Computed values

* Pt5TlAs in P4/mmm: DFT (r2SCAN) computed E_gap with SO coupling 0.00 eV
* MgZrSb2 in Imm2: hybrid DFT (HSE06) computed E_gap with SO coupling 0.00 eV
* trigonal MgHf2Pd3 in P-3m1: DFT (r2SCAN) computed E_gap with SO coupling 0.00 eV
* orthorhombic LiNdSn2 in Cmcm: DFT (r2SCAN) (remark: 4f levels left out) computed E_gap with SO coupling 0.00 eV
* SrBi(CO3)2 in C2/c: DFT (r2SCAN) computed E_gap with SO coupling 0.00 eV
* orthorhombic Sr3In4Pb in Cmcm: DFT (r2SCAN) computed E_gap with SO coupling 0.00 eV
* tetragonal V2FePt in P4/mmm: DFT (r2SCAN) computed E_gap with SO coupling 0.00 eV
* hexagonal KAuTe in P63/mmc: hybrid DFT (HSE06) computed E_gap with SO coupling 0.00 eV
* tetragonal Y2Pd2Pb in P4/mbm: DFT (r2SCAN) computed E_gap with SO coupling 0.00 eV
* tetragonal Au4InSn2Bi in I4/mmm: hybrid DFT (HSE06) computed E_gap with SO coupling 0.00 eV
* Y3Mg2Au3Sn in Amm2: DFT (r2SCAN) computed E_gap with SO coupling 0.00 eV
* Ir3Zn5 in I4/mmm: DFT (r2SCAN) computed E_gap with SO coupling 0.00 eV
* orthorhombic Sc2IrPdAl4 in Amm2: DFT (r2SCAN) computed E_gap with SO coupling 0.00 eV
* hexagonal LuIrSn in P-62m: DFT (r2SCAN) computed E_gap with SO coupling 0.00 eV
* orthorhombic Sc2HfPt3 in Immm: DFT (r2SCAN) computed E_gap with SO coupling 0.00 eV
* tetragonal Sr2Rh4SnSb3 in P-4m2: DFT (r2SCAN) computed E_gap with SO coupling 0.00 eV